Computed values

HSE06 hybrid DFT run on bixbyite In2O3 (Ia-3, No. 206), B incorporated on the In sublattice (B_{In}), In site with C2 point symmetry, q = +3, N_unpaired = 1, B in an off-site configuration finished: interatomic distance between B and the 4th nearest of the oxygen atoms neighboring it or its starting position = 1.57 Å, longitudinal spring constant between boron and its 4th nearest oxygen atom among the neighbors of its relaxed and initial positions = 3.5 eV/Å², interatomic distance between B and the 5th nearest of the oxygen atoms neighboring it or its starting position = 2.53 Å, longitudinal spring constant between boron and its 5th nearest oxygen atom among the neighbors of its relaxed and initial positions = 2.5 eV/Å², interatomic distance between B and the 6th nearest of the oxygen atoms neighboring it or its starting position = 3.02 Å, longitudinal spring constant between boron and its 6th nearest oxygen atom among the neighbors of its relaxed and initial positions = 0.1 eV/Å²